formula	system	method	remark	result
gaseous trimethoxy(propyl)silane (Si(nPr)(OMe)3)	C atom (bonded to 3 H and O; one of 3 alike), isolated molecule	RPBE ΔSCF on r2SCAN+rVV10 geometries	-	C 1s core ionization energy (vacuum-level reference, calibrated using one measured peak) 291.99 eV; ΔEB(C 1s) relative to C bound to 4 H in CH4(g) 1.15 eV
SiO2(101) (α-cristobalite, single SiOH: 4.9 nm⁻²)	C atom (in C9H23HfN3; bonded to 3 H and C; one of 3 alike) of the adsorbed product of the step O-Hf(NEtMe)3* + H → O-Hf(NEtMe)2(NMeCHMe)* + H2 (earlier: Hf(NEtMe)4 binds at O-H and loses NEtMe as HNEtMe), coverage 0.61 per nm²	r2SCAN ΔSCF on r2SCAN+rVV10 geometries	its lab check passed, but had no case like this; the product may have lower forms	C 1s core ionization energy (relative to the vacuum level of the surface with no adsorbate, calibrated using one experimental peak) 290.07 eV
Mo(110) surface with a 1/2 ML (2×1) oxygen overlayer in threefold sites	C atom (in C2H6N; bonded to 3 H and N; one of 2 alike) of reacted Hf(NMe2)4 (split into C6H18HfN3 (on Mo and O) and C2H6N (on Mo)), coverage 0.89 per nm²	PBEsol ΔSCF on r2SCAN+rVV10 geometries	its lab check passed, but had no case like this; other products may be lower	C 1s XPS peak position on a Fermi-referenced binding-energy scale calibrated with one measured line 285.17 eV
β-Si3N4 (0001) with surface densities of 6.0 nm⁻² for NH2 and 6.0 nm⁻² for NH	C atom (in C6H19HfN4; bonded to 3 H and N; one of 2 alike) of the adsorbed product of the step N-Hf(NEtMe)3* + N2H4 → N-Hf(NEtMe)2(NHNH2)* + HNEtMe (earlier: Hf(NEtMe)4 binds at N-H and loses NEtMe as HNEtMe), coverage 0.67 per nm²	r2SCAN ΔSCF on r2SCAN+rVV10 geometries	its lab check passed, but had no case like this; the product may have lower forms	C 1s core ionization energy (relative to the vacuum level of the surface with no adsorbate, calibrated using one experimental peak) 289.37 eV
Ir(111)-(2×2) with 0.25 ML of O in fcc sites	C atom (in C6H15O3Si; bonded to 3 H and C; 2.7 Å above the adsorbate-free surface's top heavy atom) of reacted Si(OEt)4 (split into C6H15O3Si (on Ir and O) and C2H5O (on Ir)), coverage 0.98 per nm²	RPBE ΔSCF on r2SCAN+rVV10 geometries	its lab check passed, but had no case like this; other products may be lower	C 1s XPS peak position on a Fermi-referenced binding-energy scale calibrated with one measured line 284.20 eV
monoclinic ZrO2(-111) hydroxylated to 4.5 bridged OH groups/nm²	C atom (in C11H24HfN3; bonded to H, 2 C and Hf; one of 5 alike) of reacted HfCp(NMe2)3 (turned into C11H24HfN3 (with H from the slab, on O)), coverage 0.75 per nm²	PBEsol ΔSCF on r2SCAN+rVV10 geometries	its lab check passed, but had no case like this; other products may be lower	C 1s core ionization energy (relative to the vacuum level of the surface with no adsorbate, calibrated using one experimental peak) 289.77 eV
bare non-crystalline InGaZnO4	C atom (bonded to 3 H and N; one of 6 alike) of intact adsorbed SiH(NMe2)3, coverage 0.86 per nm²	r2SCAN ΔSCF on r2SCAN+rVV10 geometries	its lab check passed, but had no case like this; one small patch, and a learned potential made the glass; at best metastable, as a reacted form is lower; a bond of the surface opens	C 1s core ionization energy (relative to the vacuum level of the surface with no adsorbate, calibrated using one experimental peak) 291.40 eV
bare Si(100) p(2×2) surface with tilted dimers	C atom (bonded to H and 2 C, and to Si of the surface; one of 2 alike) of intact adsorbed benzotriazole, coverage 0.85 per nm²	PBEsol ΔSCF on r2SCAN+rVV10 geometries	its lab check passed, but had no case like this	C 1s core ionization energy (relative to the vacuum level of the surface with no adsorbate, calibrated using one experimental peak) 289.93 eV
hydroxylated α-Al2O3(0001) (15.3 bridging OH/nm²)	C atom (in C3H9Si; bonded to 3 H and Si; one of 3 alike) of the adsorbed product of the step O-H* + SiMe3Cl → O-SiMe3* + HCl, coverage 0.73 per nm²	r2SCAN ΔSCF on r2SCAN+rVV10 geometries	its lab check passed, but had no case like this; the product may have lower forms	C 1s core ionization energy (relative to the vacuum level of the surface with no adsorbate, calibrated using one experimental peak) 288.36 eV
clean (100) surface of TiN	C atom (bonded to H, O and 2 C) of intact adsorbed AlMe2(OiPr), coverage 0.86 per nm²	r2SCAN ΔSCF on r2SCAN+rVV10 geometries	its lab check passed, but had no case like this; the hole is probably overscreened in this small cell	C 1s XPS peak position on a Fermi-referenced binding-energy scale calibrated with one measured line 287.88 eV
Ge(100)-(2×1) with one OH and one H coadsorbed on each dimer in a non-alternating arrangement along the row	C atom (in C6H18HfN3; bonded to 3 H and N; one of 6 alike) of the adsorbed product of the step O-H* + Hf(NMe2)4 → O-Hf(NMe2)3* + HNMe2, coverage 0.78 per nm²	HSE06 ΔSCF on r2SCAN+rVV10 geometries	its lab check passed, but had no case like this; the product may have lower forms	C 1s core ionization energy (relative to the vacuum level of the surface with no adsorbate, calibrated using one experimental peak) 290.29 eV
clean Ru(0001)	C atom (bonded to H, N and 2 C; C-N 1.44 Å, C-C 1.52 Å) of intact adsorbed SiH3(NiPr2), coverage 0.99 per nm²	RPBE ΔSCF on r2SCAN+rVV10 geometries	its lab check passed, but had no case like this; at best metastable, as a reacted form is lower	C 1s XPS peak position on a Fermi-referenced binding-energy scale calibrated with one measured line 285.31 eV
C-face 4H-SiC(000-1) with 1 ML of H in on-top sites	surface C atom (bonded to H and 3 Si; level with the surface's top heavy atom; one of 12 alike)	PBEsol ΔSCF on r2SCAN+rVV10 geometries	-	C 1s core ionization energy (vacuum-level reference, calibrated using one measured peak) 286.70 eV; C 1s chemical shift referenced to the substrate's own C 1s line 0.56 eV
clean (110) surface of RuAl	C atom (bonded to H, O and 2 C) of intact adsorbed AlMe2(OiPr), coverage 1.00 per nm²	RPBE ΔSCF on r2SCAN+rVV10 geometries	its lab check passed, but had no case like this; at best metastable, as a reacted form is lower	C 1s XPS peak position on a Fermi-referenced binding-energy scale calibrated with one measured line 286.57 eV
gaseous N,N'-dimethylacetamidine (HMe-amd)	C atom (bonded to 3 H and N; the lower in binding energy of 2 such), isolated molecule	HSE06 ΔSCF on r2SCAN+rVV10 geometries	-	C 1s core ionization energy (vacuum-level reference, calibrated using one measured peak) 290.88 eV; ΔEB(C 1s) relative to C bound to 4 H in CH4(g) 0.04 eV
clean Rh(111)	C atom (in C6H14NSi; bonded to H, N and 2 C; one of 2 alike) of reacted SiH3(NiPr2) (split into C6H14NSi (on Rh) and 3 × H (on Rh)), coverage 1.01 per nm²	PBEsol ΔSCF on r2SCAN+rVV10 geometries	its lab check passed, but had no case like this; other products may be lower; the hole is probably overscreened in this small cell; a charge-transfer final state, so the main line may lie higher	C 1s XPS peak position on a Fermi-referenced binding-energy scale calibrated with one measured line 285.83 eV
gaseous benzenethiol (PhSH)	C atom (bonded to H and 2 C; C-C 1.39 to 1.40 Å; one of 2 alike), isolated molecule	HSE06 ΔSCF on r2SCAN+rVV10 geometries	-	C 1s core ionization energy (vacuum-level reference, calibrated using one measured peak) 290.30 eV; ΔEB(C 1s) relative to C bound to 4 H in CH4(g) -0.54 eV
gaseous difluorocarbene (CF2)	C atom (bonded to 2 F), isolated molecule	HSE06 ΔSCF on r2SCAN+rVV10 geometries	-	C 1s core ionization energy (vacuum-level reference, calibrated using one measured peak) 298.57 eV; ΔEB(C 1s) relative to C bound to 4 H in CH4(g) 7.73 eV
monoclinic HfO2(001) hydroxylated to 7.6 bridged OH groups/nm²	C atom (in C8H25HfN4; bonded to 3 H and N; C-N 1.45 Å; one of 6 alike) of reacted Hf(NMe2)4 (turned into C8H25HfN4 (with H from the slab, on Hf and O)), coverage 0.95 per nm²	PBEsol ΔSCF on r2SCAN+rVV10 geometries	its lab check passed, but had no case like this; other products may be lower	C 1s core ionization energy (relative to the vacuum level of the surface with no adsorbate, calibrated using one experimental peak) 290.97 eV
clean W(110)	C atom (bonded to H and 2 C, and to W of the surface; C-C 1.44 to 1.46 Å, C-surface W 2.51 Å) of intact adsorbed pyridine, coverage 0.88 per nm²	r2SCAN ΔSCF on r2SCAN+rVV10 geometries	its lab check passed, but had no case like this	C 1s XPS peak position on a Fermi-referenced binding-energy scale calibrated with one measured line 284.55 eV
clean Cu(111)	C atom (bonded to H and 2 O) of intact adsorbed HCOOH, coverage 1.14 per nm²	RPBE ΔSCF on r2SCAN+rVV10 geometries	-	C 1s XPS peak position on a Fermi-referenced binding-energy scale calibrated with one measured line 287.45 eV
gaseous tetrakis(dimethylamino)germane (Ge(NMe2)4)	C atom (bonded to 3 H and N; one of 8 alike), isolated molecule	RPBE ΔSCF on r2SCAN+rVV10 geometries	-	C 1s core ionization energy (vacuum-level reference, calibrated using one measured peak) 290.90 eV; ΔEB(C 1s) relative to C bound to 4 H in CH4(g) 0.06 eV
bare NiAl(110)	C atom (in CO; bonded to O, and to Ni of the surface) of reacted Cr(CO)6 (split into C5CrO5 (on Al and Ni) and CO (on Ni)), coverage 1.08 per nm²	RPBE ΔSCF on r2SCAN+rVV10 geometries	its lab check passed, but had no case like this; other products may be lower	C 1s XPS peak position on a Fermi-referenced binding-energy scale calibrated with one measured line 285.97 eV
bare (001) surface of C54-TiSi2	C atom (bonded to 2 H, N and C; one of 4 alike) of intact adsorbed SiH2(NEt2)2, coverage 0.64 per nm²	PBEsol ΔSCF on r2SCAN+rVV10 geometries	its lab check passed, but had no case like this; the thin slab distorts; the surface is metastable, as it has a lower form; partly dissociated, with a bond stretched by over 18%	C 1s XPS peak position on a Fermi-referenced binding-energy scale calibrated with one measured line 285.57 eV
gaseous butanal	C atom (bonded to H, O and C), isolated molecule	RPBE ΔSCF on r2SCAN+rVV10 geometries	-	C 1s core ionization energy (vacuum-level reference, calibrated using one measured peak) 293.44 eV; ΔEB(C 1s) relative to C bound to 4 H in CH4(g) 2.60 eV
clean Al(111)	C atom (bonded to 3 H and Al; one of 2 alike) of intact adsorbed AlMe2Cl, coverage 0.91 per nm²	PBEsol ΔSCF on r2SCAN+rVV10 geometries	its lab check passed, but had no case like this	C 1s XPS peak position on a Fermi-referenced binding-energy scale calibrated with one measured line 283.41 eV
gaseous trifluoroacetic acid (CF3COOH)	C atom (bonded to 2 O and C), isolated molecule	r2SCAN ΔSCF on r2SCAN+rVV10 geometries	-	C 1s core ionization energy (vacuum-level reference, calibrated using one measured peak) 296.40 eV; ΔEB(C 1s) relative to C bound to 4 H in CH4(g) 5.56 eV; initial-state component of the C 1s binding energy shift with respect to C coordinated by 4 H atoms in gaseous CH4 5.52 eV; final-state term of ΔBE(C 1s) vs. gas-phase CH4 (reference C bonded to 4 H) 0.04 eV
clean (10-10) surface of AlN	C atom (bonded to 2 H and C, and to N of the surface) of intact adsorbed C2H4, coverage 1.08 per nm²	PBEsol ΔSCF on r2SCAN+rVV10 geometries	its lab check passed, but had no case like this	C 1s core ionization energy (relative to the vacuum level of the surface with no adsorbate, calibrated using one experimental peak) 290.12 eV